Calculated properties

Within hybrid DFT (HSE06), the N-decorated V_O near the interface between Al₂O₃ and In₀.₅Ga₀.₅As(110) (a-Al₂O₃ region, distance d = 0.3 Å from interface 1, Al₂O₃ on the top In₀.₅Ga₀.₅As(110) face) (remark: one site in one model; this method missed its lab check) is found to have an A_iso(75As) of the atom with the highest spin population, q = +2 of 30.6 MHz.
Within DD-PBE0 on HSE06 geometries, a Mn interstitial defect (Mnᵢ) in Ge (at the measured lattice, charge +1, spin 2, about C3v symmetry, nucleus: Ge with 4 Ge at 2.45 to 2.53 Å and 1 Mn at 2.46 Å, 2.46 Å from the atom with the most spin) (remark: the isotropic part lacks core polarization) is found to have an isotropic hyperfine coupling A_iso of the ⁷³Ge nucleus of 7.53 MHz and a b(⁷³Ge) (hyperfine tensor with A∥ = a + 2b) of 0.77 MHz.
solid Zr(C7H7)(C5H4Me) (C7H7 has SMILES C1=CC=C[CH-]C=C1) (P21/c molecular crystal with 4 formula units in the primitive unit cell) was studied in r2SCAN+rVV10//rev-vdW-DF2 (remark: the same calculation in rev-vdW-DF2 missed its lab check on differences between like compounds; melting and decomposition are ignored; a very soft mode may overstate the entropy and pressure), where its decimal logarithm of the saturated vapour pressure in Pa at 50 °C equals -1.3, its decimal logarithm of the saturated vapour pressure in Pa at 100 °C equals 1.0 and its decimal logarithm of the saturated vapour pressure in Pa at 150 °C equals 2.7.
Within CCSD(T)//ωB97X-D3(BJ), the gas-phase dissociative electron attachment e⁻ + Sc(NH2)(OEt)2 → Sc(NH2)(OEt) + OEt⁻ (remark: not checked against measurements) is found to have a thermochemical reaction threshold ΔE(0 K) of 3.53 eV.
RhH(PF₃)₄ + HCl → RhCl(PF₃)₄ + H₂ (gas-phase protonolysis) was studied in transition-state theory with Eckart tunneling on ωB97M-V//ωB97X-D3(BJ) (remark: this method missed its lab check on rates), where its log10 of the reaction efficiency k/k_coll at 100 °C in the high-pressure limit equals -25.2, its log10 of the reaction efficiency k/k_coll at 200 °C in the high-pressure limit equals -20.8, its log10 of the reaction efficiency k/k_coll at 300 °C in the high-pressure limit equals -17.9 and its log10 of the reaction efficiency k/k_coll at 400 °C in the high-pressure limit equals -15.8.
the gas-phase dissociative electron attachment e⁻ + LaEt3 → LaEt2 + C2H5⁻ was studied in r2SCAN-D4//ωB97X-D3(BJ) (remark: not checked against measurements), where its thermochemical reaction threshold ΔE(0 K) equals 2.92 eV.
A hydroxyl's H at interstitial H (charge -1; with two electrons trapped on metals) in amorphous In-Ga-Zn oxide (In:Ga:Zn = 3:2:1) was studied in HSE06 on r2SCAN geometries (remark: such values missed their lab check, which had only other elements; a learned potential made the glass; most sites may ionize in a larger cell; some sites aren't minima in HSE06; some sites include a lasting rearrangement of the glass; most sites are probably less stable than at charge +1), where its size of the quadrupole coupling C_Q of ²H, mean over the 3 sites where its O is bonded to 3 In equals 0.259 MHz, its arithmetic mean of the ²H C_Q magnitudes at the 6 sites where the O carrying the H is bound to 1 In and 1 Ga equals 0.251 MHz and its size of the quadrupole coupling C_Q of ²H (mean over the 3 sites where its O is bonded to 1 In, 1 Ga and 1 Zn) equals 0.245 MHz.
gaseous Ni(Me-amd)2 (name: bis(N,N'-dimethylacetamidinato)nickel) was studied in binary-encounter-Bethe (BEB) theory on Hartree-Fock orbitals with an ωB97M-V threshold (remark: not checked against measurements; its ionization threshold is unsure), where its electron-impact total ionization cross section (TICS) at 8 eV equals 0.291 Å², its electron-impact total ionization cross section (TICS) at 10 eV equals 1.03 Å², its electron-impact total ionization cross section (TICS) at 12 eV equals 1.93 Å², its electron-impact total ionization cross section (TICS) at 15 eV equals 4.08 Å², its electron-impact total ionization cross section (TICS) at 20 eV equals 9.75 Å² and its electron-impact total ionization cross section (TICS) at 30 eV equals 18.9 Å².
An N atom (in C4H12NSi; bonded to 2 C and Si, and to Zn of the surface) of the adsorbed product of the step SiH2(NEt2)2 → SiH2(NEt2)* + NEt2* on bare wurtzite ZnO(10-10) (coverage 0.75 per nm²) was studied in PBEsol ΔSCF on r2SCAN+rVV10 geometries (remark: its lab check passed, but had no case like this; the product may have lower forms), where its N 1s binding energy (referenced to the vacuum level of the adsorbate-free surface, calibrated to one measured line) equals 404.72 eV.
The Li-Fe pair (Li_Ga–Fe_Ga) in GaN (charge 0, spin 5/2, about C1 symmetry, nucleus: Ga with 4 N at 1.94 to 1.95 Å, 3.21 Å from the atom with the most spin) was studied in hybrid DFT (HSE06) (remark: the ground state is unsure; may be spin-contaminated; the isotropic part lacks core polarization), where its ⁶⁹Ga principal hyperfine coupling constant (smallest in magnitude) equals 17.9 MHz, its middle principal value of A(⁶⁹Ga) by magnitude equals 18.4 MHz and its ⁶⁹Ga principal hyperfine coupling constant (largest in magnitude) equals 23.3 MHz.
Within r2SCAN+rVV10, BCl3 adsorbed on bare WC(0001), ending in W (coverage 1.14 per nm², intact) (remark: at best metastable, as a reacted form is lower in r2SCAN+rVV10) is found to have a net QTAIM charge of the adsorbate of -0.97 e and an adsorbate-induced work function change of -0.33 eV.
Within DFT (r2SCAN), an O vacancy with 2 N in place of 2 O beside it near the interface of Al2SiO5 on GaN(0001) (interface 1 between GaN (Ga face, (0001)) and amorphous Al₂SiO₅, 0.8 Å into the Al₂SiO₅) (remark: one site in one model; includes a wider rearrangement of the stack; its depth differs with its charge; the same calculation in HSE06 missed its lab check) is found to have a Fermi level position above the GaN VBM where the stable charge state changes between 0 and -1 of 2.08 eV and a Fermi level position above the GaN VBM where the stable charge state changes between -1 and -2 of 2.19 eV.
Within r2SCAN on HSE06 geometries, the Si-Mg pair (Si_C–Mg_Si) in 4H-SiC (4H polytype, charge +3, spin 1/2, on the quasi-cubic site of C and the quasi-cubic site of Si, about Cs symmetry, nucleus: Si with 4 C at 1.86 to 1.89 Å, 2.86 Å from the atom with the most spin, mean of 3 alike) is found to have a Voronoi spin population of the atom of 0.016 electrons.
Within DFT (r2SCAN), an O atom (bonded to 1 In and 3 Zn; 3.35 Å from the defect) at an O vacancy (charge 0; the missing O was bonded to 1 In and 2 Zn; nearest metals Zn at 1.7 Å, In at 1.8 Å, Zn at 2.3 Å, Zn at 3.4 Å and Zn at 3.5 Å) in amorphous indium zinc oxide with an atomic In:Zn ratio of 1:1 (remark: not checked against measurements; a learned potential made the glass; the structure isn't a minimum in HSE06; with the core hole its sign may differ) is found to have an O 1s binding energy shift in the initial-state approximation, relative to the O mean in the pristine film of -0.09 eV and a defect-induced initial-state shift in the O 1s binding energy of the same atom of -0.09 eV.
Within PBEsol on HSE06 geometries, Mg-site Hf (Hf_Mg) in MgO (charge 0, spin 1, about C2h symmetry, nucleus: Hf with 6 O at 2.19 to 2.22 Å, part of the defect and with the most spin) (remark: another electronic state than HSE06's; not a gapped ground state in this method) is found to have a Voronoi spin population of the atom of 0.848 electrons.
Within rev-vdW-DF2, Al(acac) adsorbed on Al/Cu-terminated η2-CuAl(001) (axes b < c < a) (acac: acetylacetonate) is found to have a max. C-O bond length (adsorbate) of 1.48 angstrom.
the elementary reaction cyclo[C(CH₃)(SiCl)CHCHCHCH]_ads → cyclo[C(CH₃)(Si)CHCHCHCH]_ads + Cl_ads over Si-terminated ZrSi₂(021) (axis setting c < a < b) was studied in optB88-vdW//rev-vdW-DF2 (remark: not checked against measurements), where its reaction energy with each species adsorbed separately equals -0.88 eV.
A Ga atom (bonded to 4 O; 3.81 Å from the defect) at interstitial H (charge +1; as a hydroxyl; nearest metals Zn at 2.3 Å, Zn at 2.5 Å, Zn at 2.8 Å, Ga at 3.1 Å and Zn at 3.1 Å) in amorphous InGaZnO_x (In/Ga/Zn molar ratio 3/1/2) was studied in HSE06 on r2SCAN geometries (remark: such values missed their lab check; a learned potential made the glass), where its C_Q(⁷¹Ga) equals 11.1 MHz.
Within r2SCAN-D4//ωB97X-D3(BJ), the gas-phase oxidative addition CuCp + SiH2Cl2 → CuH(SiHCl2)Cp (remark: the same calculation in ωB97M-V missed its lab check on activation energies; part of the path wasn't followed, so the barrier may be higher) is found to have an activation enthalpy ΔH‡ at 298 K relative to the separated reactants, triplet path of 95.0 kJ/mol.
An O atom (bonded to 3 In; 3.13 Å from the defect) at an O vacancy holding one H (charge -1; as H on metal; the missing O was bonded to 3 In; nearest metals In at 1.7 Å, In at 1.9 Å, In at 2.2 Å, In at 3.3 Å and In at 3.7 Å) in amorphous In2O3 was studied in DFT (r2SCAN) (remark: not checked against measurements; a learned potential made the glass; the structure isn't a minimum in HSE06; it may ionize in a larger cell; metals trap two of the electrons, and in HSE06 such forms are almost never as stable as charge +1; without the cell's charged background, about 0.2 eV higher per unit of positive charge; with the core hole its sign may differ), where its O 1s binding energy shift in the initial-state approximation, relative to the O mean in the pristine film equals 0.01 eV and its defect-induced initial-state shift in the O 1s binding energy of the same atom equals 0.07 eV.
Within HSE06-D3(BJ)//r2SCAN+rVV10, the reaction SiH4(g) → SiH3* + H* (dissociative adsorption; SiH3 goes to the In atom and H to the N atom) at two top atoms that face each other across a trough (bare In and bare N) on clean InN(10-10) surface (slab model with a 1.61 nm² lateral cell) (remark: not checked against measurements) is found to have an adsorption energy before reaction, E(adsorbed) − E(separated) of -0.56 eV and a reaction energy ΔE, separated reactants → product, at the most favorable site found of -2.21 eV.
Within HISS, interstitial hydrogen close to the interface of a-Al₂O₃ on 1L MoS₂ (ML MoS₂, d = 0.4 Å from interface 2, coordinated by 1 O for q = +1 and by 1 Al for q = -1) (remark: one site in one model; one charge is only metastable; its depth differs with its charge; the same calculation in HSE06 missed its lab check) is found to have an ε(+1/0) − E_VBM (monolayer MoS₂) of 3.54 eV.
Within r2SCAN+rVV10, F adsorbed on clean Au(100), coverage 17.8 nm⁻² (periodic surface cell, 1.34 nm² in area) (remark: a rebuilt layer, which a real surface needn't reach; from a provisional projection) is found to have an ICOHP(F-Au), mean for added F bonded to 1 Au of -3.48 eV and an ICOBI bond index of the F–Au bonds, averaged over added F with Au coordination number 1 of 0.47.
the gas-phase protolysis Co(tmeda)Cl2 + H2O2 → Co(tmeda)(OOH)Cl + HCl (tmeda: tetramethylethylenediamine) was studied in ωB97M-V//ωB97X-D3(BJ) (remark: this method missed its lab check on transition metals' reaction enthalpies), where its enthalpy of reaction at 298 K equals 69.3 kJ/mol, its ΔrG(100 °C, 1 bar) equals 74.1 kJ/mol, its ΔrG(200 °C, 1 bar) equals 75.4 kJ/mol, its ΔrG(300 °C, 1 bar) equals 76.5 kJ/mol and its ΔrG(400 °C, 1 bar) equals 77.5 kJ/mol.